1. TiMn2Ga5 (I4/mmm): PBEsol total magnetic moment per atom 0.59 μ_B/atom
2. NiB2O4 (C2/c), spins parallel: WC total magnetic moment per atom 0.29 μ_B/atom
3. C10H24N2NiO6 (C2), at 3 GPa: TASK total magnetic moment per atom 0.05 μ_B/atom
4. Ag2TlFeS4 (I-4), on the lattice of Ag2TlInS4: HSE06 total magnetic moment per atom 0.62 μ_B/atom
5. MnOs6Al5 (Cmmm): AM05 total magnetic moment per atom 0.18 μ_B/atom
6. Ti2Mn2Ir2GaSi (C222), spins up-up-down: SOGGA11 total magnetic moment per atom 0.09 μ_B/atom
7. CaCo3CuB (P6/mmm), +1.5% biaxial strain in the (0001) plane: r2SCAN total magnetic moment per atom 0.47 μ_B/atom
8. H4NiO2I2 (Pmna), at 2.5 GPa: TASK total magnetic moment per atom 0.22 μ_B/atom
9. HfVSe4 (P21/m), spins alternating (010) planes: rev-vdW-DF2 total magnetic moment per atom 0.00 μ_B/atom
10. CsReCl6 (R-3m): LDA total magnetic moment per atom 0.25 μ_B/atom
11. Mn2CrGeS6 (R3), +4.5% uniaxial strain along [0001]: HISS total magnetic moment per atom 1.08 μ_B/atom
12. double perovskite Pb2FeMoO6: mBEEF total magnetic moment per atom 0.40 μ_B/atom
13. Mg3VO4 (Cmmm): r2SCAN total magnetic moment per atom 0.00 μ_B/atom
14. FePt3 (I4/mmm): BEEF-vdW (remark: not the ground state) total magnetic moment per atom 0.00 μ_B/atom; vs measured: FePt3 (disordered, Fm-3m): saturation moment per atom 1 μB (disordered by plastic deformation, 24.9 at.% Fe)
15. CaFeSi2O6 hedenbergite, spins alternating (001) planes: r2SCAN total magnetic moment per atom 0.00 μ_B/atom
16. MnV2B4 (Immm): PBEsol total magnetic moment per atom 0.22 μ_B/atom